DFT results

* Bi2Sb2SeTe5 (space group P2/m, #10): B3LYP (remark: doubtful: it includes the strain energy of another functional's geometry) enthalpy of mixing ΔH_mix from the P2/m end members Sb4SeTe5 and Bi4SeTe5 4.811 meV per atom